Computed values

rev-vdW-DF2 predicts that solid Ti(C9H18N2O)2 (C9H18N2O has SMILES CC1(C)C[N-]CCOCC[N-]C1) (molecular crystal, space group P21/c, 4 formula units per primitive cell, hypothetical packing copied from the Zr analogue) has a D_calc of 1.337 g/cm3 and a lattice constant along the unique axis of 11.064 Å. rev-vdW-DF2 predicts that solid Rh2(C14H18)(CO)4 (C14H18 has SMILES CC1=C(C)C2=C(C)C(C)=C(C)C2=C1C) (4 formula units per primitive cell of the P21/c molecular crystal) has a D_calc of 1.855 g/cm3 and a lattice constant along the unique axis of 10.751 Å. r²SCAN+rVV10 predicts that monoclinic ZrO2 of space group P21/c with a cation-site Ce fraction of 6.25%, dopants filling adjacent cation planes in sequence normal to the polar phase's b axis (unstrained Zr30Ce2O64 supercell) has a mass density ρ of 5.915 g/cm3 and an effective polar-mode frequency of 340 cm-1. rev-vdW-DF2 predicts that solid Zn2(C5Me5)2 (2 formula units per primitive cell of the P-1 molecular crystal) has a D_calc of 1.439 g/cm3.